BaYCo4P4 (space group P4/mmm), (101) surface, 7.0 Å film | PET-OMat-S (machine-learned potential) | surface energy σ: 0.98 J m⁻²
K2Pb2Ge2O7 (space group P-3, trigonal), (10-10) slab, 15.0 Å thick layer | MACE-MPA-0 (machine-learned potential) | surface energy σ: 0.55 J m⁻²
LiSnS2 (space group R-3m, rhombohedral), (10-10) slab, 6.5 Å thick layer | DFT-LDA (remark: doubtful: it includes the strain energy of another functional's geometry) | surface energy σ: 0.52 J m⁻²
MgCuP (space group P-62m), (10-10) surface, 5.4 Å film | BEEF-vdW (remark: doubtful: it includes the strain energy of another functional's geometry) | surface energy σ: 1.12 J m⁻²
tetragonal dichromium boride, (101) slab, 8.1 Å thick layer | r2SCAN meta-GGA | surface energy σ: 3.67 J m⁻²
Cd2ZnS3 (space group P63mc), (10-10) surface, 6.9 Å film | PET-MAD-S 1.6 (machine-learned potential) | surface energy σ: 0.38 J m⁻²
Pb6S5 (space group C2/m, monoclinic), (110) slab, 5.9 Å thick layer | HSE03 (remark: doubtful: it includes the strain energy of another functional's geometry) | surface energy σ: 0.23 J m⁻²
Sr2YS3 (space group P-3m1), (10-10) surface, 10.5 Å film | GGA-PBEsol | surface energy σ: 1.00 J m⁻²
IrGe (space group Pnma, orthorhombic), (100) slab, 11.1 Å thick layer | HSE06 hybrid DFT (remark: doubtful: it includes the strain energy of another functional's geometry) | surface energy σ: 2.32 J m⁻²
KInH (space group R-3m), (11-20) surface, 7.6 Å film | r2SCAN meta-GGA (remark: doubtful: it includes the strain energy of another functional's geometry) | surface energy σ: 0.43 J m⁻²
VMo2 (space group Cmcm), (001) surface, 13.0 Å film | HSE06 hybrid DFT (remark: doubtful: it includes the strain energy of another functional's geometry) | surface energy σ: 3.22 J m⁻²
TaCo2B4 (space group Immm, orthorhombic), (010) slab, 7.8 Å thick layer | GGA-PBEsol | surface energy σ: 3.83 J m⁻²
InGa3PAs3 (space group R3m, rhombohedral), (11-20) slab, 4.0 Å thick layer | GGA-PBEsol | surface energy σ: 0.52 J m⁻²
Ba2Sr3Pd (space group Immm, orthorhombic), (100) slab, 8.8 Å thick layer | HSE06 hybrid DFT (remark: doubtful: it includes the strain energy of another functional's geometry) | surface energy σ: 0.42 J m⁻²
ZrNb2CrC4 (space group R3m), (11-20) surface, 4.7 Å film | PET-OMat-S (machine-learned potential) | surface energy σ: 2.73 J m⁻²
CsTlCu2Cl4 (space group I222), (010) surface, 7.9 Å film | r2SCAN meta-GGA | surface energy σ: 0.11 J m⁻²
NbWGe2Si2 (space group C2/m, monoclinic), (100) slab, 16.3 Å thick layer | GGA-PBEsol | surface energy σ: 1.96 J m⁻²
Ge3SSeTe (space group Cm, monoclinic), (010) slab, 7.9 Å thick layer | r2SCAN meta-GGA (remark: doubtful: it includes the strain energy of another functional's geometry) | surface energy σ: 0.16 J m⁻²
iridium (space group P63/mmc, hexagonal), (0001) slab, 11.1 Å thick layer | r2SCAN meta-GGA | surface energy σ: 2.57 J m⁻²
Mg5Zr4 (space group I4/mmm, tetragonal), (100) slab, 9.8 Å thick layer | EAM (force field) | surface energy σ: 1.01 J m⁻²
Mg3MoN3 (space group Cmcm), (001) surface, 11.1 Å film | HSE06 hybrid DFT (remark: doubtful: it includes the strain energy of another functional's geometry) | surface energy σ: 0.95 J m⁻²
LaZnAl (space group C2/m), (110) surface, 3.9 Å film | HSE06 hybrid DFT (remark: doubtful: it includes the strain energy of another functional's geometry) | surface energy σ: 1.29 J m⁻²
Mg3Pd3Ga2 (space group Cmcm, orthorhombic), (001) slab, 19.6 Å thick layer | GGA-PBEsol | surface energy σ: 1.17 J m⁻²
Cs2NbCl4I2 (space group I4/mmm), (100) surface, 15.4 Å film | optB88-vdW (remark: doubtful: it includes the strain energy of another functional's geometry) | surface energy σ: 0.23 J m⁻²
Ta2SnO6 (space group C2/m, monoclinic), (010) slab, 3.8 Å thick layer | HSE06 hybrid DFT | surface energy σ: 0.53 J m⁻²
Sc3Co2Si4 (space group C2/m, monoclinic), (010) slab, 5.8 Å thick layer | MACE-MPA-0 (machine-learned potential) | surface energy σ: 1.81 J m⁻²
AcOH (space group R-3m), (10-10) surface, 6.0 Å film | GGA-PBEsol | surface energy σ: 1.11 J m⁻²
La3Bi2Se (space group P-3m1, trigonal), (10-10) slab, 7.8 Å thick layer | HSE06 hybrid DFT (remark: doubtful: it includes the strain energy of another functional's geometry) | surface energy σ: 1.20 J m⁻²
copper germanide (space group P63/mmc, hexagonal), (10-10) slab, 13.6 Å thick layer | r2SCAN+rVV10 | surface energy σ: 1.38 J m⁻²
W5RuPt4 (space group P4/mmm), (101) surface, 10.8 Å film | GGA-PBEsol | surface energy σ: 3.21 J m⁻²
MgCd2Te3 (space group Cc), (010) surface, 20.6 Å film | HSE06 hybrid DFT | surface energy σ: 0.29 J m⁻²
magnesium silicide (space group Pnma, orthorhombic), (001) slab, 16.0 Å thick layer | r2SCAN meta-GGA | surface energy σ: 0.81 J m⁻²